At the PBEsol level, a neutral S vacancy (site 7 of 8) in SnNb2MoS8 in P3m1 (36-atom cell, from the pure elements) (remark: doubtful: it includes the strain energy of another functional's geometry) shows a formation energy of 3.30 eV.